{"formula": "ZnO", "case": "silver–nitrogen complex (AgZn–NO), charge -1, spin 1/2, about C3v symmetry, nucleus: Zn with 4 O at 1.97 to 2.01 Å, 2.96 Å from the atom with the most spin", "xc": "HSE", "⁶⁷Zn quadrupolar coupling constant CQ [MHz]": 6.97, "η": 0.00, "atomic spin population (Voronoi partitioning) [electrons]": 0.004, "s contribution to the site's PAW-sphere spin magnetisation [electrons]": -0.001, "Np↑ − Np↓ in the atom's PAW sphere [electrons]": -0.001, "d contribution to the site's PAW-sphere spin magnetisation [electrons]": 0.002}
{"formula": "rutile GeO2", "case": "germanium-site zinc (ZnGe), charge 0, spin 1, about Cs symmetry, nucleus: Zn with 6 O at 1.94 to 2.09 Å, part of the defect, 2.09 Å from the atom with the most spin", "xc": "HSE", "⁶⁷Zn quadrupolar coupling constant CQ [MHz]": 36.3, "η": 0.05, "atomic spin population (Voronoi partitioning) [electrons]": 0.164, "s contribution to the site's PAW-sphere spin magnetisation [electrons]": -0.016, "Np↑ − Np↓ in the atom's PAW sphere [electrons]": -0.019, "d contribution to the site's PAW-sphere spin magnetisation [electrons]": 0.197}
{"formula": "β-Ga2O3", "sg": "C2/m", "case": "Mg on Ga's site next to Zn on Ga's site, charge 0, spin 1, on the Ga site with 4 O at a mean 1.84 Å and the Ga site with 6 O at a mean 2.00 Å, about C1 symmetry, nucleus: Zn with 4 O at 1.86 to 2.01 Å, part of the defect, 1.98 Å from the atom with the most spin", "xc": "r2SCAN on HSE06 geometries", "remark": "the ground state is unsure", "⁶⁷Zn quadrupolar coupling constant CQ [MHz]": -25.9, "atomic spin population (Voronoi partitioning) [electrons]": 0.021}
{"formula": "bixbyite In2O3", "sg": "Ia-3", "case": "gallium–zinc complex (GaIn–ZnIn), charge 0, spin 1/2, on the In site with 6 O at a mean 2.18 Å and the In site with 6 O at a mean 2.19 Å, about C1 symmetry, nucleus: Zn with 5 O at 2.00 to 2.30 Å, part of the defect, 2.66 Å from the atom with the most spin", "xc": "r2SCAN on HSE06 geometries", "remark": "a lower, rearranged state exists", "⁶⁷Zn quadrupolar coupling constant CQ [MHz]": -17.4, "atomic spin population (Voronoi partitioning) [electrons]": 0.009}
{"formula": "BN", "sg": "F-43m", "case": "Zn on B's site, charge 0, spin 1/2, about C3v symmetry, nucleus: Zn with 4 N at 1.80 to 1.86 Å, part of the defect, 1.86 Å from the atom with the most spin", "xc": "DD-PBE0 on HSE06 geometries", "⁶⁷Zn quadrupolar coupling constant CQ [MHz]": 57.3, "atomic spin population (Voronoi partitioning) [electrons]": 0.093}
{"formula": "rutile SnO2", "sg": "P4_2/mnm", "case": "aluminum–zinc complex (AlSn–ZnSn), charge -2, spin 1/2, about Cs symmetry, nucleus: Zn with 5 O at 2.04 to 2.10 Å, part of the defect, 2.35 Å from the atom with the most spin", "xc": "DD-PBE0 on HSE06 geometries", "⁶⁷Zn quadrupolar coupling constant CQ [MHz]": 12.3, "atomic spin population (Voronoi partitioning) [electrons]": -0.003}